| Formula | System | Method | Remark | QCC C_Q for In-115 [MHz] |
|---|---|---|---|---|
| amorphous phase of In-Ga-Zn-O with 2:2:1 cation stoichiometry | In atom (bonded to 5 O at 2.04 to 2.43 Å), pristine, quenched model 5 | LAK on r2SCAN geometries | such values missed their lab check, which had only other elements; a learned potential made the glass; the sign means little, as η is near 1 | 229 |